[DFT-r2SCAN] a-InGaZnO4 (low density, 5.24 g/cc), Ga atom (bonded to 4 O; 3.04 Å from the defect) at an O vacancy (charge +2; the missing O was bonded to 1 In, 1 Ga and 1 Zn; nearest metals Zn at 2.2 Å, Ga at 3.0 Å, Zn at 3.4 Å, In at 3.4 Å and Zn at 3.4 Å) (remark: not checked against measurements; a learned potential made the glass; the structure isn't a minimum in HSE06; includes a lasting rearrangement of the glass; without the cell's charged background, about 0.2 eV higher per unit of positive charge; with the core hole its sign may differ): Ga 1s binding energy shift in the initial-state approximation, relative to the Ga mean in the pristine film = 0.20 eV, change in the atom's initial-state Ga 1s binding energy on introducing the defect = 0.36 eV
[DD-r2SCAN] quartz (SiO2) in P3221, vacancy-Hf pair (Vac_O–Hf_Si), total magnetic moment 0 μB for q = +2 and 1 μB for q = +1, metastable configuration at q = +2 (remark: one charge is never the lowest (negative U); such values missed their lab check): reorganization energy in charge state +2, from the optimized geometry of charge state +1 = 4.08 eV, reorganization energy in charge state +1, from the optimized geometry of charge state +2 = 1.68 eV
[HSE06-D3(BJ)//r2SCAN+rVV10] amorphous HfO2 with 6.7 F/nm², reaction Hf* + 4 F* + 3 SiCl4(g) → Hf vacancy + HfFCl3(g) + 3 SiFCl3(g) at a top Hf atom (originally bonded to 5 F and 1 O), surface area of 1.19 nm² per cell (remark: r2SCAN+rVV10 missed its lab check on which materials etch; one patch of a glass that a learned potential made; the surface is metastable, as it has a lower form): net reaction energy per atom removed = 3.05 eV
[rev-vdW-DF2] CH3C(O)NCH2 adsorbed on the Ru(0001) surface: d(C_ads–Ru_surf), shortest = 2.15 Å, d(N_ads–Ru_surf), shortest = 2.16 Å, d(O_ads–Ru_surf), shortest = 2.15 Å, longest carbon-nitrogen bond length in the adsorbate = 1.46 Å, carbon–carbon bond length in the adsorbate = 1.49 Å, intra-adsorbate C–O bond length = 1.26 Å